Simulation summary

1. monoclinic Na2CeTiS4 (P2/m, monoclinic): HSE06 computed direct band gap 2.01 eV
2. hexagonal La10In3As3 (P-62m, hexagonal): r2SCAN La 5d PDOS per atom integrated over occupied states 2.1, band center ε_5d − EF of occupied La states -1.45 eV, La 4f PDOS per atom integrated over occupied states 0.1, band center ε_4f − EF of occupied La states -1.14 eV, In 5s PDOS per atom integrated over occupied states 1.2, band center ε_5s − EF of occupied In states -5.23 eV
3. orthorhombic Co13Ga3 (Amm2, orthorhombic): r2SCAN bulk resistivity times mean free path along the axis where the product is largest 17.7 ×10⁻¹⁶ Ω m², charge-current spin polarization Pj 79 %
4. orthorhombic La2Pd8Sb (Amm2, orthorhombic): r2SCAN reflectance at 450 nm 53 %, reflectance at 550 nm 56 %, reflectance at 633 nm 58 %, reflectance at 650 nm 58 %
5. tetragonal CoNiPt2 (P4/mmm, tetragonal): r2SCAN Fermi-level density of states 0.72 per eV per atom
6. orthorhombic YScNi2Al (Imm2, orthorhombic): r2SCAN average Bader charge of Y 1.52 e, average Bader charge of Sc 1.49 e, average Bader charge of Ni -1.73 e, average Bader charge of Al 0.45 e
7. Rb3LiPa2Te6 (C2/m): r2SCAN+rVV10 Te 5s-band center vs. VBM (occupied states) -10.61 eV, Te 5p PDOS per atom integrated over occupied states 4.7, Te 5p-band center vs. VBM (occupied states) -2.24 eV
8. orthorhombic Y5Al2Sb2 (Cmce, orthorhombic): r2SCAN+rVV10 (remark: metallic, and in good metals electrons carry most of the heat) B/G ratio 1.92, longitudinal wave speed cL 4.72 km s⁻¹, transverse elastic wave velocity vt 2.61 km s⁻¹, mean sound speed 2.91 km s⁻¹, Debye temperature θD 288 K, theoretical minimum κL 0.61 W/(m K)